{"formula": "La-doped Pbcn HfO2 with 6.25% of the cation sites substituted, charge-compensating vacancies on 1.56% of the O sites and additional uncompensated vacancies on 1.56% of the O sites", "case": "fully relaxed, single Hf30La2O62 SQS", "xc": "r2SCAN", "remark": "not checked against measurements", "computed band gap Eg (counting any defect levels) [eV]": 1.78}
{"formula": "bare Ir(111)", "case": "band of the symmetric Ir-O stretch of OH bonded to two Ir (one mode per cell) at the reacting site after the step H2O → OH* + H* (H2O dissociates at a bond to H), 1.0 nm² cell", "xc": "rev-vdW-DF2", "remark": "the product may have lower forms", "mean length of the bonds involved in the stretch [Å]": 2.155}
{"formula": "clean Ta(110) surface", "case": "Cl atom (bonded to 3 Ta of the surface; one of 2 alike) of reacted Cl2 (split into 2 × Cl (on Ta)), surface coverage 0.81 nm⁻²", "xc": "r2SCAN on r2SCAN+rVV10 geometries", "remark": "other products may be lower", "initial-state Bader charge of Cl (no core hole) [e]": -0.72, "Bader charge on Cl in the core-hole state, including the charge of the hole [e]": -0.17, "Bader electrons gained by the adsorbate upon core-hole creation (overestimates the charge transfer)": 0.46}
{"formula": "amorphous 1:1:4 indium-gallium-zinc oxide", "case": "Zn atom (with a share of the trapped electrons; neighbours O at 1.93, 2.07 and 2.08 Å; nearest metal Zn at 2.59 Å; 1.62 Å from the defect) at an O vacancy (charge 0; the missing O was bonded to 4 Zn; nearest metals Zn at 1.6 Å, Zn at 1.7 Å, Zn at 1.8 Å, Zn at 1.8 Å and Ga at 3.5 Å)", "xc": "r2SCAN", "remark": "not checked against measurements; a learned potential made the glass; with the core hole its sign may differ", "initial-state ΔBE(Zn 1s) vs. the Zn mean in the defect-free film [eV]": 1.26, "Zn 1s binding energy shift without final-state effects, relative to the same atom in the absence of the defect [eV]": 1.17}